Simulation summary

* LaAu6Si2 (space group P4/mmm), neutral Si vacancy, 36-atom cell, from the pure elements: PET-OMat-S (machine-learned potential) defect formation energy 1.13 eV
* ZrVF6 (space group I4/mmm, No. 139), neutral Zr on the vanadium site, 32-site supercell, all Δμ = 0 relative to the elemental phases: GGA-PBEsol (remark: doubtful) defect formation energy 0.06 eV
* Au7GaSn2Sb2 (space group I4/mmm), neutral Ga-on-Au antisite (10-fold site), 24-atom cell, from the pure elements: r²SCAN+SOC (remark: doubtful: it includes the strain energy of another functional's geometry) defect formation energy -0.03 eV
* Hg2SO4 (dimercury sulfate) (space group P2/c, No. 13), neutral Hg vacancy, 28-site supercell, all Δμ = 0 relative to the elemental phases: r²SCAN+D3(BJ) defect formation energy 2.39 eV
* Ti4GaC2 (space group Cmcm, No. 63), neutral Ti vacancy (14-fold site), 42-site supercell, all Δμ = 0 relative to the elemental phases: r²SCAN+SOC defect formation energy 3.93 eV
* VCr5 (space group Cmmm), neutral Cr vacancy (next to 8 Cr), 24-atom cell, V-rich: LAK (remark: doubtful: it includes the strain energy of another functional's geometry) defect formation energy 3.60 eV
* Al6PAsSb4 (space group P1, No. 1), neutral Sb on the As site, 48-site supercell, all Δμ = 0 relative to the elemental phases: GGA-PBEsol defect formation energy 0.63 eV
* Co3AuSb12 (space group R-3, No. 148), neutral Co vacancy, 32-site supercell, all Δμ = 0 relative to the elemental phases: PET-OMat-S (machine-learned potential) defect formation energy 1.58 eV